First-principles data

DFT (r2SCAN) run on AlSb [F-43m], intrinsic stacking fault (ISF) on (111), n = 2×10²⁰ cm⁻³ (remark: not checked against measurements) finished: fault energy per unit area = 28.0 mJ/m²
PBEsol on r²SCAN geometries run on NbC [Fm-3m], cation-centered coherent twin boundary (CTB) on (111) (remark: not checked against measurements) finished: fault energy per unit area = 170 mJ/m²
DFT (r2SCAN) run on AlN [P63mc], (0001) I2 intrinsic stacking fault, p-type, carrier concentration 2×10²⁰ cm⁻³ (remark: not checked against measurements) finished: fault energy per unit area = 209 mJ/m²
LDA on r²SCAN geometries run on SiC [P63mc], (1,2) SF on the (0001) plane, 4H polytype, Zhdanov symbol read in the direction of the Si-terminated face (remark: not checked against measurements) finished: fault energy per unit area = 15.3 mJ/m²